2H-molybdenum diselenide was studied in r²SCAN+D4, where its electron band mass equals 0.80 m_0. In experiments on MoSe2 (P63/mmc), the electron mass is 0.8 m_e (monolayer). orthorhombic tantalum digermanide (Fddd, No. 70) was studied in r²SCAN+rVV10, where its magnetization M equals 0.00 μ_B/atom. Within r²SCAN+rVV10, from the Fermi surface, tetragonal HfTa2H4 (I41/a, No. 88) is found to have an average plasma frequency ω_p of 3.75 eV. Within r²SCAN+rVV10, LiSi6S (R-3m) is found to have an electron effective mass in the heaviest direction of 17.25 m_0, a m*_DOS,e of 2.37 m_0, an interband spacing to the next-higher band at the electron band edge of 0.22 eV, a smallest vertical gap to the next band up among states near the conduction band edge of 0.18 eV, a minimum eigenvalue of the hole effective-mass tensor of 0.35 m_0 and a m_h* along the heaviest direction of 1.29 m_0. ZnAl2S4 (I-42m) was studied in r²SCAN, fully quasi-harmonic, where its direction-averaged CLTE at room temperature (full QHA with r2SCAN) equals 6.8 10⁻⁶/K. Within r²SCAN+rVV10, orthorhombic Pr2Pt8B (Amm2, No. 38) is found to have a formation enthalpy of -0.84 eV atom⁻¹. monoclinic Ge2O3S (C2, No. 5) was studied in HSE06, where its calculated direct gap E_g^dir equals 4.46 eV. roquesite (copper indium sulfide) was studied in the Wannier-Mott model (on r²SCAN's masses and permittivity), where its Wannier exciton Bohr radius a_X equals 67.6 Å and its exciton binding energy E_b (Wannier–Mott model) equals 0.012 eV. Within r²SCAN+U, tetragonal LiNi2CrO4 (I4/mmm, No. 139) is found to have a magnetization M of 0.00 μ_B/atom. orthorhombic Zn2SeIBr (Imm2, No. 44) was studied in HSE06+D3, where its average volume per atom equals 27.6 Å³/atom. cubic Ca3IrCl3 (Pm-3m, No. 221) was studied in r²SCAN+rVV10, where its D_calc equals 3.95 g/cm³, its decomposition energy ΔE_d (compound minus competing phases) equals 122 meV/atom and its cohesive energy (E_coh) equals 4.41 eV atom⁻¹. cubic LaMg3 (Fm-3m, No. 225) was studied in isotropic Eliashberg theory in PBEsol, where its superconducting transition temperature from isotropic Eliashberg theory equals 0.0 K.